DFT results

DFT (PBEsol) predicts that a (110)-oriented film of zirconium carbide (thickness ≈ 8 Å) has a DOS near EF (about ±0.2 eV) of 0.472 states/eV per atom.